First-principles data

K₂PoS₂Ti (Cmcm, no. 63)
functional: r2SCAN+rVV10
calculated least direct gap: 0.65 eV
calculated band gap with spin-orbit coupling: 0.51 eV